Computed values

Li2BiNbO6 (R-3); DFT-PBEsol; computed band gap: 1.24 eV
CsAgO (I4/mmm, #139), ε_[100] = -0.75%, uniaxial; DFT-PBEsol; computed band gap: 1.43 eV
AsPO₅ (Cc, #9); HSE06@PBE; computed band gap: 4.72 eV
NbWMo2Se8 (P3m1), -3% biaxial strain in the (0001) plane, other dimensions held; PBE+D3(BJ); computed band gap: 0.00 eV
HfSSe, sheet, +3.2% uniaxial strain along a shortest lattice vector, other dimensions held; HSE06@PBE; computed band gap: 1.66 eV
MoSn₂ (P6₂22, #180); PBE0@PBE (remark: doubtful: the step to a band edge, which was taken from another method's bands, may not hold here); computed band gap: 1.28 eV
LaLuO₂S (P3m1, #156); GW (G0W0@PBE) (remark: doubtful); computed band gap: 3.81 eV
Hf₃S₂Se₃Te (P3m1, #156), -1.2% isotropic strain within the (0001) plane; PBE+D3(BJ); computed band gap: 0.00 eV
PbCdS₂ (P3m1, #156), at a pressure of 3 GPa; DFT-PBE; computed band gap: 1.11 eV
YSc6N7 (C2/m); DFT-PBE; computed band gap: 0.00 eV
Cu4ICl3 (P-43m); DFT-r2SCAN; computed band gap: 1.02 eV
CdZnTe₂ (P3m1, #156); DFT (LDA); computed band gap: 0.73 eV
Hf₅ZrN₆ (P6̄m2, #187), at a pressure of 8 GPa; AM05; computed band gap: 0.00 eV
ScPb₂SbO₆ (Imm2, #44); DFT-PBE; computed band gap: 2.80 eV
LiCuBr₂ (P4̄m2, #115), +1.5% isotropic strain within the (001) plane; B3PW91; computed band gap: 2.98 eV
ZnSn₃O₄ (P4mm, #99); PBE0@PBE; computed band gap: 2.16 eV
MnZnOS (P3m1, #156); HSE03; computed band gap: 1.50 eV
Zn3InAlO6 (R3m), -1% uniaxial strain along [0001]; HSE06+D3(BJ); computed band gap: 3.14 eV
MgZnO₂ (P4/mmm, #123); PBE0@PBE; computed band gap: 3.99 eV; vs observed: Mg0.5Zn0.5O (alloy): band gap = 4.5 eV (film, metastable solid solution)
Ge₃N₄ (P31c, #159), biaxially strained by -2.4% in the (0001) plane, cell otherwise fixed; HSE06@PBE; computed band gap: 4.31 eV
CsCaI₂Br (Pmmm, #47), +2% isotropic strain within the (001) plane; RPBE; computed band gap: 3.67 eV
Hg5S3Se2 (I-4m2), on the lattice of Cd5S3Se2; AM05; computed band gap: 0.00 eV
HfVS₄, two-dimensional crystal, strained +2% along both in-plane axes; MS2; computed band gap: 0.00 eV
Mg₃ZnS₃Se (Pmm2, #25), -3% isotropic strain within the (001) plane; HSE06@PBE; computed band gap: 3.55 eV
BaNbO₂S (P4/mmm, #123); LAK; computed band gap: 0.00 eV
Zr₄SSe₆Te (P3m1, #156), +0.5% isotropic strain within the (0001) plane; PBE+D3(BJ); computed band gap: 0.00 eV
cubic BaSnO₃ (Pm3̄m, #221); HSE06@PBE; computed band gap: 2.95 eV; vs observed: band gap = 3.0 eV (perovskite, approximate)
KRbPb₂O₃ (R3̄m, #166); DFT-PBE; computed band gap: 1.46 eV
B2 CsAu; B3LYP; computed band gap: 1.83 eV; vs observed: optical gap = 2.6 eV (CsCl type, 298 K)
Pb3CdSe4 (C2/m), +3% biaxial strain in the (100) plane, other dimensions held; WC; computed band gap: 0.74 eV
K₅LiS₃ (P6̄2m, #189); B3LYP; computed band gap: 2.93 eV
Ge3P4 (P63/m); HSE03 (remark: doubtful: the step to a band edge, which was taken from another method's bands, may not hold here); computed band gap: 0.00 eV